First-principles data

tetragonal Sr2Rh4InSb3 [#115] / r2SCAN meta-GGA / abs(CQ) for In 56.3 MHz / highest In NQR frequency 9.38 MHz
triclinic Cu2MnAsO6 [#1] / r2SCAN+U / abs(CQ) for As 25.4 MHz / highest As NQR frequency 13.4 MHz